Computed values

When GeSi2 (P3m1) (-3% uniaxial strain along [0001], other dimensions held) is calculated with Tersoff (force field), the lowest zone-center optical phonon frequency (negative if imaginary) is 101.9 1/cm. When InCuGa2O4 (P-6m2) (+1.6% biaxial strain in the (10-10) plane, other dimensions held) is calculated with MACE-MPA-0+D3(BJ) (machine-learned potential), the strain energy is 6.487 meV atom⁻¹ and the ⟨σ_∥⟩ (tension positive) is 5.050 GPa. When ordered Na₀.₇₅Li₀.₂₅Ge (Pnma, #62) is calculated with PET-OMat-S+D3(BJ) (machine-learned potential) (remark: without LO-TO splitting), the highest-frequency Γ mode without LO–TO splitting is 488 1/cm. We ran WC on a sheet of SnO (+0.5% uniaxial strain along a shortest lattice vector) and found that its valence band maximum below the vacuum level is 5.33 eV.